Simulation summary

intermetallic RhPt₃Zn₄ (space group No. 123), Pd-on-Pt substitution (Pd_Pt) (site 2 of 3), 8.33% Pd
functional: r²SCAN+SOC
density of states within about 0.4 eV of the Fermi level: 0.236 states/eV per atom

Ca₂Ni₃GaGe₄ (calcium nickel gallium germanide) (space group No. 115)
functional: DFT (r2SCAN)
density of states within about 0.4 eV of the Fermi level: 0.428 states/eV per atom

intermetallic Sr₂Au₅Al₅ (space group No. 47)
functional: DFT (r2SCAN)
density of states within about 0.4 eV of the Fermi level: 0.359 states/eV per atom

intermetallic Hf₅ScRu₄Ga₂ (space group No. 139)
functional: DFT (PBEsol)
density of states within about 0.4 eV of the Fermi level: 0.483 states/eV per atom
shear modulus (Hill average): 70.23 GPa
Young's modulus (Hill average): 184.7 GPa
highest zone-centre vibration of the computed cell: 264.1 cm⁻¹
energy of mixing from Sc3Ru2Ga and Hf3Ru2Ga in the P4/mmm structure: -14.07 meV/atom
Poisson's ratio (Hill average): 0.315

intermetallic NbMo₇ (space group No. 166)
functional: DFT (r2SCAN)
density of states within about 0.4 eV of the Fermi level: 0.511 states/eV per atom

SrNiCuSi (space group P-6m2)
functional: MS-PBEl
density of states within about 0.4 eV of the Fermi level: 0.473 states/eV per atom

YScAl4 (space group F-43m), Mg substituting for Sc, 1 in 8
functional: HISS
density of states within about 0.4 eV of the Fermi level: 0.411 states/eV per atom

intermetallic BaAg₁₀Zn₂ (space group No. 2), neutral missing Ag atom (v_Ag) (site 5 of 6), 26-atom cell
functional: DFT (r2SCAN)
density of states within about 0.4 eV of the Fermi level: 0.319 states/eV per atom

Ag₂InNiF₈ (silver indium nickel fluoride) (space group No. 10)
functional: r²SCAN+rVV10
density of states within about 0.4 eV of the Fermi level: 0.409 states/eV per atom
spin polarisation near the Fermi level: 46.62 %
largest spin moment on one atom: 1.491 μB

NbW2MoS8 (space group Imm2)
functional: rVV10
density of states within about 0.4 eV of the Fermi level: 0.309 states/eV per atom

intermetallic NiAgAl₃ (space group No. 107), Zn-on-Al substitution (Zn_Al) (next to 4 Ag and 8 Al), 1 in 15
functional: DFT (PBEsol)
density of states within about 0.4 eV of the Fermi level: 0.398 states/eV per atom

Nb2CuC (space group P63/mmc)
functional: DFT (r2SCAN)
density of states within about 0.4 eV of the Fermi level: 0.624 states/eV per atom